Task: estimate the GGA-PBEsol result for ScInAlGaO6 (R3, #146) (remark: doubtful).
Answer: harmonic mean of the directional hole effective masses 2.190 m_e

Q: What does GGA-PBE give for Cd3CoSeS3 (Amm2, #38) (remark: doubtful)?
A: The harmonic mean of the directional hole effective masses is 0.281 m_e.

Q: What does GGA-PBEsol give for ordered Sc0.5In0.5N (P2/m, #10)?
A: The harmonic mean of the directional hole effective masses is 0.597 m_e.

Task: estimate the GGA-PBE result for Al6P5N (P31m, #157).
Answer: harmonic mean of the directional hole effective masses 0.431 m_e

Q: What does r²SCAN give for Si3Ge2Sn (Cm, #8) (remark: doubtful: the gap is so narrow that the bands may be inverted)?
A: The harmonic mean of the directional hole effective masses is 0.134 m_e.

Q: What does PBE+D3(BJ) give for Li2Sr2CTe (Pmn21)?
A: The harmonic mean of the directional hole effective masses is 0.456 m_e.

Q: What does GGA-PBEsol give for Mg3CdH5F3 (Amm2, #38)?
A: The harmonic mean of the directional hole effective masses is 0.961 m_e and the Mg3CdF8–Mg3CdH8 mixing energy (Cmmm endmembers as reference) is -38.83 meV atom⁻¹.

Task: estimate the GGA-PBE result for ordered RbTa0.5Nb0.5O3 (I4mm, #107) (remark: doubtful).
Answer: harmonic mean of the directional hole effective masses 1.634 m_e

Task: estimate the r2SCAN+D3(BJ) result for ordered Hf0.5Zr0.5Se2 (C2/m, #12).
Answer: harmonic mean of the directional hole effective masses 0.324 m_e

Task: estimate the GGA-PBEsol result for a sheet of HfPtS4 (P2/m) (1 layer) (remark: doubtful: the cell's symmetry or starting geometry may have kept it from a lower structure).
Answer: harmonic mean of the directional hole effective masses 0.710 m_e

Task: estimate the rSCAN result for a 2D slab of orthorhombic germanium(II) sulfide (1 layer) (remark: doubtful).
Answer: harmonic mean of the directional hole effective masses 0.755 m_e

Q: What does PBE+D3(BJ) give for a sheet of In2GaSe3 (Cm) (2 layers)?
A: The harmonic mean of the directional hole effective masses is 2.058 m_e.